Q: What does DFT (PBEsol) give for the (11-20) surface of PdAs2O6 [P-31m] (7.4 Å film)?
A: The ionization potential is 6.53 eV.

Task: estimate the PET-OMat-S (machine-learned potential) result for a neutral tellurium-on-zirconium antisite defect in Pt$_{2}$S$_{2}$Te$_{4}$Zr [P3m1] (36-atom cell, μ$_{i}$ = μ$_{i}$(pure element)) (remark: doubtful: it includes the strain energy of another functional's geometry).
Answer: formation energy 4.16 eV

Q: What does hybrid DFT (HSE06) give for N$_{2}$TiV$_{2}$W [Imm2]?
A: The calculated band gap is 0.00 eV.

Task: estimate the hybrid DFT (HSE06) result for tin on the bismuth site in a sheet of BiSiTe$_{3}$ (with 25% tin).
Answer: calculated widest gap near the Fermi level 1.192 eV and calculated gap between filled and empty levels 0.000 eV

Task: estimate the DFT (r2SCAN) result for a (110)-oriented Br$_{6}$Cs$_{2}$Ge surface [Fm$\bar{3}$m] (11.3 Å thick film).
Answer: ionization potential 6.60 eV

Q: What does hybrid DFT (HSE06) give for zirconium on the copper site in CZTSe [I$\bar{4}$2m] (substitution level 1/10) (remark: doubtful)?
A: The net spin moment of the cell is 0.250 μB and the largest spin moment on one atom is 0.038 μB.

Q: What does vdW-DF-cx give for sulfur on the oxygen site in silver aluminate [P6$_{3}$/mmc] (substitution level 1/16) (remark: doubtful: it includes the strain energy of another functional's geometry)?
A: The substitution energy is 3.82 eV.

Task: estimate the DFT (r2SCAN) result for Cu substituting for Pd (site 2 of 2) in MgPd3Au12 [P4/mmm] (1 in 6).
Answer: density of states within about 0.4 eV of the Fermi level 0.300 states/eV per atom

Q: What does DFT (r2SCAN) give for Ag$_{3}$Ba$_{4}$Pb$_{4}$Zn [Imm2] (remark: doubtful: it includes the strain energy of another functional's geometry)?
A: The formation energy is -0.48 eV per atom.

Q: What does DFT (r2SCAN) give for nickel on the cobalt site (next to 5 Hf and 2 Zr) in Co$_{2}$Hf$_{3}$Zr [Pmc2$_{1}$] (substitution level 1/8)?
A: The lattice constant a is 4.398 Å, the lattice constant b is 7.795 Å, the lattice constant c is 6.339 Å, the mean distance from the doped site to its 7 nearest neighbours is 2.691 Å and the change in volume per atom is 0.176 %.

Task: estimate the r2SCAN+SOC result for a (10$\bar{1}$0)-oriented Al$_{3}$Nb$_{2}$Ru surface [P6$_{3}$/mmc] (13.4 Å thick film).
Answer: density of states within about 0.2 eV of the Fermi level 0.627 states/eV per atom

Task: estimate the hybrid DFT (HSE06) result for a (11$\bar{2}$0)-oriented As$_{2}$Ga$_{2}$In$_{3}$Sb$_{3}$ surface [R3m] (4.4 Å thick film) (remark: doubtful: it includes the strain energy of another functional's geometry).
Answer: surface energy 0.38 J/m²

Q: What does WC give for CoGeTi [P31m]?
A: The density of states within about 0.4 eV of the Fermi level is 0.791 states/eV per atom and the largest spin moment on one atom is 0.004 μB.

Task: estimate the r2SCAN+SOC result for a neutral Cd-on-Te antisite (site 6 of 6) in Cd8SSeTe6 [Cm] (32-atom cell, from the pure elements) (remark: doubtful: it includes the strain energy of another functional's geometry).
Answer: formation energy 3.08 eV

Q: What does r2SCAN+rVV10 give for a 2D form of CaS$_{5}$Sn$_{2}$ [Pmmn] (3L)?
A: The cleavage energy is 0.25 J/m².

Task: estimate the r2SCAN+rVV10 result for a 2D form of BiFS [P3m1] (2L) (remark: doubtful).
Answer: electron affinity 5.99 eV